DFT results

We ran r²SCAN on Y3MgAgAu2Al2 (Amm2) and found that its 3p-projected electron count per Al site in the occupied bands is 2.6 and its occupied Al 3p band centre relative to EF is -2.51 eV.
We ran r²SCAN on PaLa3Sr2N6 (#12) and found that its 5f-projected electron count per Pa site in the occupied bands is 1.6, its centre of gravity of the occupied Pa 5f states with respect to the top of the valence band is -1.02 eV, its 2p-projected electron count per N site in the occupied bands is 4.1 and its centre of gravity of the occupied N 2p states with respect to the top of the valence band is -1.31 eV.
When IrLaGe (#194) is calculated with r²SCAN, the 5d-projected electron count per La site in the occupied bands is 2.0, the occupied La 5d band centre relative to EF is -2.63 eV, the 4f-projected electron count per La site in the occupied bands is 0.2, the occupied La 4f band centre relative to EF is -1.82 eV, the 5d-projected electron count per Ir site in the occupied bands is 8.1 and the occupied Ir 5d band centre relative to EF is -2.71 eV.
We ran r²SCAN on Ga2Cu2Pd (#12) and found that its 4p-projected electron count per Ga site in the occupied bands is 2.4 and its occupied Ga 4p band centre relative to EF is -4.25 eV.
We ran r²SCAN on AlZrSc (#129) and found that its 3d-projected electron count per Sc site in the occupied bands is 1.9, its occupied Sc 3d band centre relative to EF is -1.21 eV, its 4d-projected electron count per Zr site in the occupied bands is 3.1, its occupied Zr 4d band centre relative to EF is -1.52 eV, its 3p-projected electron count per Al site in the occupied bands is 2.4 and its occupied Al 3p band centre relative to EF is -2.51 eV.
We ran r2SCAN+U on Co2LiTeO6 (#1) and found that its 2p-projected electron count per O site in the occupied bands is 5.1 and its centre of gravity of the occupied O 2p states with respect to the top of the valence band is -3.31 eV.
We ran r²SCAN on Pb2CsF7 (#65) and found that its 5p-projected electron count per Cs site in the occupied bands is 6.0, its occupied Cs 5p band centre relative to EF is -6.64 eV, its 6s-projected electron count per Pb site in the occupied bands is 1.4, its occupied Pb 6s band centre relative to EF is -5.97 eV, its 6p-projected electron count per Pb site in the occupied bands is 0.7 and its occupied Pb 6p band centre relative to EF is -4.99 eV.
When BaMg2Sn2O7 (I4/mmm) is calculated with r²SCAN, the 2p-projected electron count per O site in the occupied bands is 5.2 and the centre of gravity of the occupied O 2p states with respect to the top of the valence band is -2.33 eV.
When La2AuAl3 (P63/mmc) is calculated with r²SCAN, the 3p-projected electron count per Al site in the occupied bands is 2.1 and the occupied Al 3p band centre relative to EF is -2.72 eV.
We ran r²SCAN on RhSe3O9 (#9) and found that its 4d-projected electron count per Rh site in the occupied bands is 6.9, its centre of gravity of the occupied Rh 4d states with respect to the top of the valence band is -3.19 eV, its 4p-projected electron count per Se site in the occupied bands is 1.8, its centre of gravity of the occupied Se 4p states with respect to the top of the valence band is -5.71 eV, its 2p-projected electron count per O site in the occupied bands is 4.7 and its centre of gravity of the occupied O 2p states with respect to the top of the valence band is -3.39 eV.
We ran r2SCAN+U+rVV10 on Fe2ZnCsCl8 (#12) and found that its 3p-projected electron count per Cl site in the occupied bands is 5.6 and its occupied Cl 3p band centre relative to EF is -3.02 eV.
We ran r2SCAN+U on CrScAsO6 (#102) and found that its 4p-projected electron count per As site in the occupied bands is 1.1, its centre of gravity of the occupied As 4p states with respect to the top of the valence band is -6.13 eV, its 2p-projected electron count per O site in the occupied bands is 4.9 and its centre of gravity of the occupied O 2p states with respect to the top of the valence band is -3.14 eV.
When AlZnPt (#63) is calculated with r²SCAN, the 5d-projected electron count per Pt site in the occupied bands is 9.2, the occupied Pt 5d band centre relative to EF is -3.99 eV, the 3d-projected electron count per Zn site in the occupied bands is 10, the occupied Zn 3d band centre relative to EF is -7.84 eV, the 3p-projected electron count per Al site in the occupied bands is 2.5 and the occupied Al 3p band centre relative to EF is -4.17 eV.
We ran r²SCAN on NbPdP (Pnma) and found that its 4d-projected electron count per Nb site in the occupied bands is 4.4, its occupied Nb 4d band centre relative to EF is -2.98 eV, its 4d-projected electron count per Pd site in the occupied bands is 9.0, its occupied Pd 4d band centre relative to EF is -4.45 eV, its 3p-projected electron count per P site in the occupied bands is 3.6 and its occupied P 3p band centre relative to EF is -5.39 eV.
We ran r²SCAN on In2ScY4 (#166) and found that its 4d-projected electron count per Y site in the occupied bands is 2.1, its occupied Y 4d band centre relative to EF is -1.29 eV, its 3d-projected electron count per Sc site in the occupied bands is 1.7, its occupied Sc 3d band centre relative to EF is -0.97 eV, its 5s-projected electron count per In site in the occupied bands is 1.2 and its occupied In 5s band centre relative to EF is -5.84 eV.
We ran r2SCAN+rVV10 on LaSr3Te4 (#65) and found that its 5d-projected electron count per La site in the occupied bands is 2.1, its 4f-projected electron count per La site in the occupied bands is 0.2, its occupied La 4f band centre relative to EF is -2.78 eV, its 5s-projected electron count per Te site in the occupied bands is 1.8, its occupied Te 5s band centre relative to EF is -12.11 eV and its 5p-projected electron count per Te site in the occupied bands is 5.1.
When Sr2GeO4 (Pna21) is calculated with r²SCAN, the 4s-projected electron count per Ge site in the occupied bands is 0.5, the centre of gravity of the occupied Ge 4s states with respect to the top of the valence band is -6.00 eV, the 4p-projected electron count per Ge site in the occupied bands is 1.0, the centre of gravity of the occupied Ge 4p states with respect to the top of the valence band is -3.21 eV, the 2p-projected electron count per O site in the occupied bands is 5.2 and the centre of gravity of the occupied O 2p states with respect to the top of the valence band is -1.53 eV.
We ran r2SCAN+U on V2PdNiO8 (#164) and found that its 2p-projected electron count per O site in the occupied bands is 4.8 and its centre of gravity of the occupied O 2p states with respect to the top of the valence band is -2.73 eV.
When MoVLiO4Cl (#11) is calculated with r2SCAN+U, the 3p-projected electron count per Cl site in the occupied bands is 5.6 and the centre of gravity of the occupied Cl 3p states with respect to the top of the valence band is -4.36 eV.
We ran r²SCAN on SnIrRhLaP (#129) and found that its 3p-projected electron count per P site in the occupied bands is 3.4 and its occupied P 3p band centre relative to EF is -5.30 eV.
We ran r2SCAN+rVV10 on C18H18N2O8 (#2) and found that its 2p-projected electron count per N site in the occupied bands is 3.6 and its centre of gravity of the occupied N 2p states with respect to the top of the valence band is -4.06 eV.
When Zn2Pd4Ti3 (#12) is calculated with r²SCAN, the 3d-projected electron count per Ti site in the occupied bands is 2.9, the occupied Ti 3d band centre relative to EF is -1.89 eV, the 4d-projected electron count per Pd site in the occupied bands is 9.3, the occupied Pd 4d band centre relative to EF is -3.76 eV, the 3d-projected electron count per Zn site in the occupied bands is 9.9 and the occupied Zn 3d band centre relative to EF is -7.43 eV.
When MnTcO4F (C2/m) is calculated with r2SCAN+U, the 2p-projected electron count per F site in the occupied bands is 5.7 and the centre of gravity of the occupied F 2p states with respect to the top of the valence band is -3.52 eV.
We ran r2SCAN+rVV10 on LaKCs2Cl6 (#14) and found that its 5p-projected electron count per Cs site in the occupied bands is 6.0, its centre of gravity of the occupied Cs 5p states with respect to the top of the valence band is -5.60 eV, its 3p-projected electron count per K site in the occupied bands is 6.0, its centre of gravity of the occupied K 3p states with respect to the top of the valence band is -10.59 eV, its 5d-projected electron count per La site in the occupied bands is 1.6 and its 4f-projected electron count per La site in the occupied bands is 0.2.